Computed values

Task: estimate the r2SCAN meta-GGA result for N on O's site next to Zn on Al's site in alpha-Al2O3 in R-3c (in its lowest form at each charge) (remark: the supercell may bias an open shell's anisotropy; not checked against measurements).
Answer: dΔE_f/dε for (001) in-plane biaxial strain (positive in tension), q = -1, εF = 0 at the VBM -293 meV/%, lowest slope of formation energy vs. tensile strain among defect orientations, uniaxial stress along [100], charge -1, Fermi level at the valence band maximum -104 meV/% and max ∂E_form/∂ε for [100] uniaxial stress, tension positive, maximum taken over orientations, charge state q = -1, εF = VBM -102 meV/%